First-principles data

## B impurity in the coherent twin boundary (Σ3 [1-10](111) symmetric tilt) of FCC Rh, 1.33 solutes per nm² of boundary
PBEsol results
remark: the same calculation in r2SCAN missed its lab check; the solute's site lies off the boundary plane
segregation energy from its most stable site in bulk Rh (negative if bound) (most stable site): 0.00 eV